Computed values

| crystal | symmetry | system | functional | remark | result |
|---|---|---|---|---|---|
| ST12 germanium | - | lithium on a lattice site (Li_Ge) (site 1 of 2), 1 in 48 | rev-vdW-DF2 | - | calculated HOMO-LUMO energy gap ΔEHL 0.000 eV |
| LiLuS2 | I41/amd, no. 141 | - | r2SCAN | - | calculated bandgap 2.4 eV |
| MoReS4 | Pm, no. 6 | 2D sheet, 1 layer | rVV10 | - | CBM effective mass 1.33 m0 |
| rhombohedral Mn5Al8 | - | zinc dopant on a manganese site (Zn_Mn) (next to 6 Al and 6 Mn), 1 in 10 | HSE06 | - | electronic density of states near the Fermi level (within about 0.4 eV) 0.362 states/eV per atom; spin polarisation near the Fermi level -22.44 %; total magnetic moment per cell 29.84 μ_B; largest on-site spin moment 3.754 μ_B |
| wurtzite boron nitride | - | chlorine dopant on a nitrogen site (Cl_N), 4.17% Cl | r2SCAN | doubtful: the cell's symmetry or starting geometry may have kept it from a lower structure | unit-cell edge length a 2.572 Å; c lattice constant 4.266 Å; doped-site bond distance d_avg, averaged over the 4 nearest neighbours 1.867 Å; ΔV/V (per-atom volumes) 3.638 % |
| willemite-type zinc germanate | - | antimony dopant on a germanium site (Sb_Ge), 1 in 6 | OFR2 | doubtful: it includes the strain energy of another functional's geometry | ΔE_sub 2.5 eV |
| Zn2Cd2STe3 | Cmm2, no. 35 | - | Stillinger-Weber (force field) | - | polycrystalline shear wave velocity 2.089 km/s; elastic-constant Debye temperature TD 227.4 K |
| Cr2Pd2C | R-3m, no. 166 | (10-11) slab, 9.6 Å film | HSEsol | - | electronic density of states near the Fermi level (within about 0.2 eV) 0.368 states/eV per atom; spin polarisation near the Fermi level 37.38 %; largest on-site spin moment 2.965 μ_B |
| hafnium monosulfide | I41md, no. 109 | (110) slab, 13.1 Å film | HSE06 | - | electron affinity 2.6 eV |
| VSn | I4/mmm | (101) surface, 12.4 Å film | PBEsol | - | work function φ 3.8 eV |
| pyrite platinum pernitride | - | tin dopant on a platinum site (Sn_Pt), 1 in 8 | HSE06 | - | calculated widest gap in the density of states around EF 2.134 eV; calculated HOMO-LUMO energy gap ΔEHL 2.134 eV |
| PdCo2Ge2 | P4/mbm, no. 127 | (100) slab, 6.8 Å film | PBEsol | - | E_surf 2.0 J/m² |
| Hf3NbMn8 | P3m1 | - | HISS | - | electronic density of states near the Fermi level (within about 0.4 eV) 0.273 states/eV per atom; spin polarisation near the Fermi level 14.42 %; largest on-site spin moment 3.490 μ_B |
| SrIn2I4 | C2/m | (100) surface, 12.2 Å film | r2SCAN-L | - | ionization potential 5.8 eV |
| KHg2AlS4 | I222, no. 23 | (001) slab, 12.7 Å film | HSE06 | - | calculated bandgap 3.0 eV |
| Sc3NiC4 | Immm, no. 71 | (100) slab, 6.8 Å film | r2SCAN | - | mean NN distance 1.821 Å; slab thickness between the outermost nuclei 5.253 Å; shortest interatomic distance 1.338 Å |